PET-OMAD-S (machine-learned potential) run on rhombohedral ZnTlGaO4 in R3m, uniaxial strain ε = -1% along [11-20] finished: total energy per atom referenced to zero strain = 0.487 meV per atom, axial stress under uniaxial loading (tensile positive) = -1.262 GPa
GFN1-xTB (tight binding) run on rhombohedral ordered AlP0.75Sb0.25 in R3m, uniaxial strain ε = +1% along [0001] finished: total energy per atom referenced to zero strain = 0.805 meV per atom, axial stress under uniaxial loading (tensile positive) = 1.163 GPa
MACE-MPA-0+D3(BJ) (machine-learned potential) run on monoclinic HfPtS4 in P2/m, uniaxial strain ε = -2% along [100] finished: total energy per atom referenced to zero strain = 1.190 meV per atom, axial stress under uniaxial loading (tensile positive) = -0.926 GPa
MACE-MPA-0 (machine-learned potential) run on t-ZrO2, -1.6% (001) biaxial strain finished: total energy per atom referenced to zero strain = 9.561 meV per atom, avg. in-plane stress (+ = tension) = -8.290 GPa
DFT-LDA run on CaZrC4 in P-1, +3.6% biaxial strain in the (001) plane, other dimensions held (remark: doubtful: it includes the strain energy of another functional's geometry) finished: total energy per atom referenced to zero strain = 45.68 meV per atom
GGA-PBEsol run on tetragonal HfSnSi2O8 in I-4m2, -1% (110) biaxial strain finished: total energy per atom referenced to zero strain = 2.168 meV per atom, avg. in-plane stress (+ = tension) = -3.264 GPa
GFN1-xTB (tight binding) run on rutile (TiO2), +1.5% [001] uniaxial strain, lateral dimensions fixed finished: total energy per atom referenced to zero strain = 1.988 meV per atom, axial stress under uniaxial loading (tensile positive) = 4.456 GPa
DFT-LDA run on graphite (C) in P63/mmc, +2% biaxial strain in the (0001) plane finished: total energy per atom referenced to zero strain = 26.59 meV per atom, avg. in-plane stress (+ = tension) = 23.86 GPa